HfO2: polar orthorhombic HfO2 with 2 O, 1 Zr and 2 H added, and 1 Hf removed, in charge state +2, structure 4dcd9a by PBEsol => E − E_start -1.16 eV